{"compound": "Pb5 S5 Se2 Sn2", "space_group": "Cm", "system": "neutral S vacancy (VS) (site 5 of 5), 42-atom cell, from the pure elements", "method": "HSE06", "formation energy [eV]": 2.05}
{"compound": "Ag2 Ca2 Ge2 La1", "space_group": "R-3m", "system": "(11-20)-oriented surface, 9.1 Å film", "method": "r²SCAN+SOC", "electron work function [eV]": 3.12}
{"compound": "Ag1 Cu1 S4 Sb1", "space_group": "Imma", "system": "neutral Sb-on-Cu antisite defect (SbCu), 28-atom cell", "method": "PBEsol", "DOS near E_F (about ±0.4 eV) [states/eV per atom]": 0.469}
{"compound": "Al1 Mn1 Ni1 Ru1", "space_group": "F-43m", "method": "MACE-MPA-0 (machine-learned potential)", "mean atomic volume [Å³/atom]": 13.0}
{"compound": "Ba3 O9 Sc4", "space_group": "R-3m", "system": "Ti on the Sc site (TiSc) (site 2 of 2), 1 in 12", "method": "r²SCAN+rVV10", "substitutional energy [eV]": 1.64}
{"compound": "Ag", "space_group": "Fm-3m", "system": "(311) surface, 4.9 Å film", "method": "TM", "remark": "doubtful: it includes the strain energy of another functional's geometry", "γ_surf [J m⁻²]": 1.37, "experiment": "Ag (Fm-3m): mean surface energy 1.14 J/m²"}
{"compound": "Mn3B2O6", "space_group": "Pnnm", "system": "N substituting for O (site 2 of 2), 1 in 24", "method": "r²SCAN+rVV10", "remark": "not the ground state; doubtful: it includes the strain energy of another functional's geometry", "substitutional energy [eV]": 3.40}
{"compound": "Y2GaSi2", "space_group": "Immm", "method": "HSE06", "remark": "doubtful: it includes the strain energy of another functional's geometry", "E_form [eV per atom]": -0.79}
{"compound": "Fe4 Ni1", "space_group": "R-3m", "system": "(10-11)-oriented surface, 8.4 Å film", "method": "BEEF-vdW", "electron work function [eV]": 4.52}
{"compound": "As1 P1 Rh1", "space_group": "P2_1/c", "system": "(001)-oriented surface, 11.0 Å film", "method": "r²SCAN+rVV10", "theoretical E_g [eV]": 0.00}
{"compound": "C11b Ti2Pd", "system": "Pb on the Pd site (PbPd), 1 in 9", "method": "LDA", "DOS near E_F (about ±0.4 eV) [states/eV per atom]": 0.879}
{"compound": "Ca1 Fe2 Si2", "space_group": "I4/mmm", "system": "(101)-oriented surface, 10.8 Å film", "method": "MACE-MPA-0 (machine-learned potential)", "γ_surf [J m⁻²]": 1.63}